First-principles data

Cl₂KTl(110) surface (space group Fm-3m), film 5.3 angstroms in thickness | hybrid DFT (HSE06) | mean distance to the nearest neighbour 3.115 Å | distance between the film's outermost nuclei 2.627 Å | shortest distance between two atoms 3.072 Å